DFT results

Task: estimate the PET-OMat-S (machine-learned potential) result for HfTiSi2 (P21/m) (-1.2% biaxial strain in the (001) plane).
Answer: E_strain 3.946 meV atom⁻¹ and mean in-plane stress σ∥ (positive = tensile) -3.307 GPa

Task: estimate the DFT (PBE) result for CdSnSiGeO7 (P1) (-1% biaxial strain in the (001) plane).
Answer: E_strain 1.812 meV atom⁻¹ and mean in-plane stress σ∥ (positive = tensile) -2.071 GPa

Q: What does PET-OMat-S (machine-learned potential) give for GeSi₃C₃Sn (P3m1, no. 156) (biaxially strained by -1.2% in the (112̄0) plane)?
A: The E_strain is 3.608 meV atom⁻¹ and the mean in-plane stress σ∥ (positive = tensile) is -3.491 GPa.

Task: estimate the PET-OMat-S (machine-learned potential) result for HfNi₁₂Ga₃ (P4/mmm, no. 123) (biaxially strained by -1% in the (001) plane).
Answer: E_strain 1.557 meV atom⁻¹ and mean in-plane stress σ∥ (positive = tensile) -2.178 GPa

Task: estimate the DFT (PBEsol) result for CsKHfF6 (P3m1) (+1.2% biaxial strain in the (0001) plane).
Answer: E_strain 0.287 meV atom⁻¹ and mean in-plane stress σ∥ (positive = tensile) 0.548 GPa

Task: estimate the PET-OMat-S (machine-learned potential) result for MgZnSn4O10 (Amm2) (-1% biaxial strain in the (001) plane).
Answer: E_strain 1.860 meV atom⁻¹ and mean in-plane stress σ∥ (positive = tensile) -2.328 GPa

Task: estimate the MACE-MPA-0 (machine-learned potential) result for B20 NiSi (P213) (+3.6% uniaxial strain along [111], other dimensions held).
Answer: E_strain 11.21 meV atom⁻¹ and uniaxial stress (tension positive) 8.374 GPa

Task: estimate the PET-MAD-S 1.6 (machine-learned potential) result for Mg2PtO4 (Imma) (-1.5% uniaxial strain along [001]).
Answer: E_strain 0.730 meV atom⁻¹ and uniaxial stress (tension positive) -1.343 GPa

Task: estimate the DFT (PBEsol) result for ScInN₂ (P4/mmm, no. 123) ([100]–[001] shear strain: +3.38%).
Answer: E_strain 5.493 meV atom⁻¹ and shear component of the stress tensor 4.369 GPa

Q: What does EAM (force field) give for TaW₄Mo₃ (Cmmm, no. 65) (-1% uniaxial deformation along [010])?
A: The E_strain is 1.735 meV atom⁻¹ and the uniaxial stress (tension positive) is -3.457 GPa.

Q: What does DFT (PBEsol) give for shandite-type Co₃InSnS₂ ([112̄0]–[0001] shear strain: +1.5%)?
A: The E_strain is 0.666 meV atom⁻¹ and the shear component of the stress tensor is 0.923 GPa.

Q: What does DFT (PBEsol) give for GaAlN₂ (P3m1, no. 156) (-1% uniaxial deformation along [11̄00])?
A: The E_strain is 1.069 meV atom⁻¹ and the uniaxial stress (tension positive) is -3.034 GPa.

Task: estimate the DFT (PBEsol) result for Mo₆PbS₈ Chevrel phase (+3% biaxial (0001) strain at constant perpendicular cell length).
Answer: E_strain 14.29 meV atom⁻¹ and mean in-plane stress σ∥ (positive = tensile) 3.837 GPa

Task: estimate the DFT (PBE) result for Ta3VO10 (Pm) (+1% biaxial strain in the (001) plane).
Answer: E_strain 1.833 meV atom⁻¹ and mean in-plane stress σ∥ (positive = tensile) 2.325 GPa

Q: What does PET-OMat-S (machine-learned potential) give for Ta₂NbCN₂ (Imm2, no. 44) (biaxially strained by +2% in the (001) plane)?
A: The E_strain is 15.30 meV atom⁻¹ and the mean in-plane stress σ∥ (positive = tensile) is 9.853 GPa.

Q: What does PBE+D3(BJ) give for Nb₂Mo₂SSe₇ (P3m1, no. 156) (-1.6% uniaxial deformation along [11̄00])?
A: The E_strain is 2.628 meV atom⁻¹ and the uniaxial stress (tension positive) is -2.494 GPa.